Simulation summary

GGA-PBE predicts that a sheet of InSe has a conduction band minimum below the vacuum level of 4.06 eV.
GGA-PBEsol predicts that a sheet of W2Te3S has a conduction band minimum below the vacuum level of 3.64 eV.